First-principles data

## tetragonal Y8AuGe5 (yttrium gold germanide) (I-4), substitutional Ga on the Ge site (site 1 of 2), 1 in 10
hybrid DFT (HSE06) results
ΔE_sub: 1.1 eV